Calculated properties

- Ca3Ni6IrB2 (space group R-3m): r²SCAN plasma frequency ω_p 2.83 eV, square root of the mean-square Fermi velocity 2.70 ×10⁵ m/s, product of electrical resistivity ρ and carrier mean free path λ 18.2 ×10⁻¹⁶ Ω m², lowest plasma frequency ω_p 2.59 eV, largest principal value of ω_p 3.25 eV, product of resistivity and electron mean free path along the most favourable axis 14.6 ×10⁻¹⁶ Ω m²